Computed values

Within LDA, Mg-doped tetragonal (P42/nmc) ZrO2 with Mg on 3.12% of cation sites and compensating vacancies on 1.56% of O sites (on a (111) polar-phase template at +3% epitaxial strain, in its own energetically favored orientation, one Zr31MgO63 quasirandom configuration) (remark: not checked against measurements; the tetragonal cell is distorted, and is tetragonal only on average) is found to have a mean electronic dielectric constant of 5.38. the reaction Ti(N(CH3)2)4* → Ti(CH3NCH2)(N(CH3)2)3* + H* on Al-terminated γ-TiAl(110) was studied in harmonic transition-state theory on RPBE//rev-vdW-DF2 (remark: DFT didn't follow the whole path), where its log10(k_rev/s⁻¹) at 300 °C, per site at unit coverages equals 5.4 and its reactive sticking coefficient at 300 °C (log10) equals -25.7.